First-principles data

When the (101) face of Tl2TiO3 [No. 62] is calculated with DFT (r2SCAN), the ionisation energy is 4.74 eV.